{"compound": "amorphous In-Ga-Zn oxide (In:Ga:Zn = 1:1:4)", "system": "Zn atom (bonded to 4 O; to 5 O without the defect; 2.42 Å from the defect) at an O vacancy holding two H (charge +2; as one H on metal and a hydroxyl; the missing O was bonded to 1 In, 1 Ga and 2 Zn; nearest metals Ga at 1.9 Å, Zn at 2.0 Å, In at 2.6 Å, Ga at 3.3 Å and Zn at 3.5 Å)", "method": "HSE06 on r2SCAN geometries", "remark": "such values missed their lab check; a learned potential made the glass; the structure isn't a minimum in HSE06", "quadrupole coupling C_Q of ⁶⁷Zn [MHz]": -17.8}
{"compound": "amorphous In-Ga-Zn oxide (In:Ga:Zn = 1:3:6)", "system": "Zn atom (bonded to 4 O and 1 H; to 4 O without the defect; 1.86 Å from the defect) at an O vacancy with one H 3.6 Å away (charge -1; as H on metal; the missing O was bonded to 4 Zn; the metals nearest to the vacant site are Zn at 1.6 Å, In at 1.6 Å, Zn at 1.9 Å, Zn at 3.3 Å and Zn at 3.5 Å)", "method": "HSE06 on r2SCAN geometries", "remark": "such values missed their lab check; a learned potential made the glass; metals trap two of the electrons, and in HSE06 such forms are almost never as stable as charge +1", "quadrupole coupling C_Q of ⁶⁷Zn [MHz]": -17.8}
{"compound": "In-Zn-O in the amorphous phase (In:Zn at. ratio 1:3)", "system": "Zn atom (bonded to 3 O and 1 H; to 4 O without the defect; 1.94 Å from the defect) at an O vacancy holding two H (charge +2; as one H on metal and a hydroxyl; the missing O was bonded to 1 In and 3 Zn; nearest metals In at 1.9 Å, Zn at 2.2 Å, Zn at 2.2 Å, Zn at 2.3 Å and In at 3.3 Å)", "method": "LAK on r2SCAN geometries", "remark": "such values missed their lab check; a learned potential made the glass", "quadrupole coupling C_Q of ⁶⁷Zn [MHz]": 34.5}
{"compound": "In-Zn-O in the amorphous phase (In:Zn at. ratio 1:5)", "system": "Zn atom (bonded to 4 O; 3.98 Å from the defect) at an O vacancy (charge +2; the missing O was bonded to 4 Zn; nearest metals Zn at 2.0 Å, Zn at 2.1 Å, Zn at 2.3 Å, Zn at 2.5 Å and Zn at 3.3 Å)", "method": "HSE06 on r2SCAN geometries", "remark": "such values missed their lab check; a learned potential made the glass; includes a lasting rearrangement of the glass", "quadrupole coupling C_Q of ⁶⁷Zn [MHz]": 7.6}